compound, space group, system, functional, remark, result
Al5CuHf, "P4/mmm, tetragonal", "neutral B_i center, 28-atom cell", optB88-vdW, -, mean density of states in a window of roughly ±0.4 eV centred on E_F 0.408 states/eV per atom
potassium chromium disulfide, "R3m, rhombohedral", "neutral Va_S center (site 2 of 2), 28-atom cell, from the pure elements", DFT-HSE06, doubtful: it includes the strain energy of another functional's geometry, formation enthalpy 3.19 eV
Au3AgCu2, P4/mmm, -, DFT-PBEsol, without LO-TO splitting, top zone-centre optical mode 202 1/cm
(010) Ga5NiSc6 surface, "Cmmm, orthorhombic", 13.9 Å film, DFT-HSE06, doubtful: it includes the strain energy of another functional's geometry, specific surface energy 1.16 J m-2
LiZrMn2Se6, P-3m1, "neutral Li-on-Mn antisite, 30-atom cell", rVV10, -, mean density of states in a window of roughly ±0.4 eV centred on E_F 0.457 states/eV per atom; spin polarization P close to the Fermi level 2.67 %; net spin magnetisation per cell 13.96 μ_B; highest spin magnetic moment among all atomic sites 3.007 μ_B
LaMg2Pt, "Cmcm, orthorhombic", -, DFT-r2SCAN, -, D_calc 6.770 g/cc; mean nearest-neighbour distance 2.840 Å; cell parameter a 4.318 Å; b lattice parameter 10.46 Å; lattice parameter c 8.308 Å; mean interatomic distance between platinum and its 9 nearest neighbouring atoms 2.891 Å
rock-salt ScSe, Fm-3m, "Lu substituting for Sc, 1 in 16", DFT-HSE06, -, mean density of states in a window of roughly ±0.4 eV centred on E_F 0.496 states/eV per atom
NdNi2P2, I4/mmm, "(100) surface, 3.9 Å film", MS-PBEl, -, specific surface energy 1.34 J m-2
Al4Pt2TiW, "Pmm2, orthorhombic", -, DFT-PBEsol, -, mean density of states in a window of roughly ±0.4 eV centred on E_F 0.555 states/eV per atom
(001) F8MgY2 surface, "C2/m, monoclinic", 8.6 Å film, HISS, -, computed bandgap energy 9.50 eV
ZrVSe4, P21, "neutral Zr-on-V antisite, 24-atom cell", DFT-PBEsol, -, average outward relaxation of the first-neighbor shell around the defect 0.113 Å; displacement d_max of the most displaced host atom 0.222 Å
PtTe, R-3m, "Zr substituting for Pt, 1 in 14", TM, doubtful: it includes the strain energy of another functional's geometry, substitution energy -0.70 eV
(001) A15 elemental iron surface, "Pm-3n, cubic", 7.2 Å film, PBEsol+DMFT, -, largest long-lived d-shell local moment in the paramagnetic state 2.857 μ_B; maximum instantaneous local moment of a d shell 2.954 μ_B
B11 TiAu, P4/nmm, "(100) surface, 9.9 Å film", HISS, -, computed bandgap energy 0.00 eV
Cr2VW, "P4/mmm, tetragonal", "Bi_W center, 1 in 8", optB86b-vdW, doubtful: it includes the strain energy of another functional's geometry, substitution energy 2.78 eV
Nb2Ti3C5, C2/m, -, DFT-r2SCAN, -, V/N 10.6 A^3/atom
Ca5MnSe6, "C2/m, monoclinic", "Sb_Se center (site 2 of 2), 1 in 18", N12, -, net spin magnetisation per cell 14 μ_B; highest spin magnetic moment among all atomic sites 4.291 μ_B
Rh4Sr3Zn2, "C2/m, monoclinic", -, MS-PBEl, doubtful: it includes the strain energy of another functional's geometry, formation energy from the elements -0.26 eV atom⁻¹
CdF6Hf, -, "film with its surfaces parallel to the (001) planes, about 8 Å thick, with Br for the outermost F", DFT-r2SCAN, -, CBM depth below vacuum 4.34 eV
HfPdSb, "P-62m, hexagonal", -, DFT-HSE06, -, computed bandgap energy 0.00 eV
tetragonal spinel MnO4V2, "I4_1/amd, tetragonal", -, PBEsol+DMFT, not the ground state, largest long-lived d-shell local moment in the paramagnetic state 4.801 μ_B; maximum instantaneous local moment of a d shell 4.822 μ_B
Mg2Zn3SSe4, R3m, "(11-20) surface, 8.0 Å film", DFT-r2SCAN, -, ionisation energy 6.18 eV
(110) NbTaTi3 surface, "C2/m, monoclinic", 12.8 Å film, r2SCAN+D3(BJ)-ATM, doubtful: it includes the strain energy of another functional's geometry, specific surface energy 2.46 J m-2
tungstia, "P-42_1m, tetragonal", "Zr_W center, 1 in 8", DFT-r2SCAN, -, cell parameter a 7.653 Å; lattice parameter c 3.920 Å; avg. dopant–NN distance (6 neighbors) 2.060 Å; relative change in volume per atom 2.909 %